Calculated properties

Formula	Symmetry	Case	Method	Remark	Result
Zn5In2Te4Se4	C2	-	PET-OMAD-S+D3(BJ) (machine-learned potential)	-	formation energy -0.40 eV/atom
Nb$_{2}$AgF$_{12}$	P$\bar{1}$	-	r²SCAN+D3(BJ)	-	density of states within about 0.4 eV of the Fermi level 0.192 states/eV per atom
Cd$_{5}$S$_{2}$SeTe$_{2}$	Cm	-	MACE-MPA-0 (machine-learned potential)	-	volume 30.9 Å³/atom
trirutile Ta$_{2}$VO$_{6}$	-	cobalt-on-tantalum substitution, site fraction 1/8	r²SCAN-L	not the ground state	net spin moment of the cell 12 μB; largest spin moment on one atom 2.608 μB
(001)-oriented Ca$_{6}$Pt$_{5}$Au surface	Immm	7.3 Å thick layer	PBEsol	-	work function 3.21 eV
Ag$_{8}$CuSn$_{2}$	C2/m	-	r²SCAN+SOC	doubtful: it includes the strain energy of another functional's geometry	formation energy 0.05 eV/atom
K$_{2}$TlSbCl$_{6}$	R3	neutral potassium vacancy (site 2 of 2), 30-atom host supercell	r2SCAN	-	mean outward shift of the defect site's first shell of neighbours 0.221 Å; largest shift of a host atom 0.325 Å
In$_{2}$Ga$_{5}$P$_{3}$Sb$_{4}$	Cm	oxygen-on-phosphorus substitution (next to 4 In), site fraction 1/9	HSE06	doubtful: it includes the strain energy of another functional's geometry	substitution energy -0.30 eV
B$_{3}$N$_{2}$P	C222	oxygen-on-nitrogen substitution (site 3 of 3), site fraction 1/8	r2SCAN	-	lattice constant a 3.903 Å; lattice constant b 11.71 Å; lattice constant c 4.194 Å; mean distance from the doped site to its 4 nearest neighbours 1.900 Å; change in volume per atom 3.036 %
(001)-oriented VTaO$_{4}$ surface	P2$_{1}$/c	5.0 Å thick layer	HSE06	-	mean distance to the nearest neighbour 1.875 Å; distance between the film's outermost nuclei 4.132 Å; shortest distance between two atoms 1.836 Å
Y$_{3}$Ru$_{2}$Al$_{9}$	Immm	-	r2SCAN	-	lattice constant a 4.306 Å; lattice constant b 9.550 Å; lattice constant c 12.42 Å
(100)-oriented CoNi$_{3}$Cu$_{2}$ surface	Pmn2$_{1}$	4.9 Å thick layer	PBEsol	-	mean distance to the nearest neighbour 2.361 Å; distance between the film's outermost nuclei 3.630 Å; shortest distance between two atoms 2.290 Å